a free-standing (110) film of 10 cation layers cut from zinc blende (F-43m) ZnO (2×2 slab with H2O adsorbed on both sides, 6 per 58 Å² on each, indexed to a 4.5 × 4.5 × 4.5 Å cell) was studied in r²SCAN+rVV10 (remark: not checked against measurements; sensitive to the arrangement of H; the k-mesh can miss a band edge), where its average bulk-based EA of the two surfaces equals 4.12 eV. Within DFT (r2SCAN), an O atom (bonded to 2 In and 2 Zn; 2.59 Å from the defect) at an O vacancy with one H 2.9 Å away (charge -1; as H on metal; the missing O was bonded to 1 In and 2 Ga; the metals nearest to the vacant site are Ga at 1.4 Å, Ga at 1.6 Å, In at 2.2 Å, Ga at 2.8 Å and Ga at 3.5 Å) in amorphous InGaZnO_x (In/Ga/Zn molar ratio 2/3/1) (remark: such values missed their lab check; a learned potential made the glass; metals trap two of the electrons, and in HSE06 such forms are almost never as stable as charge +1) is found to have a ¹⁷O quadrupole coupling C_Q (eQV_zz/h) of 1.18 MHz and an asymmetry ηQ of the quadrupole coupling tensor of 0.73.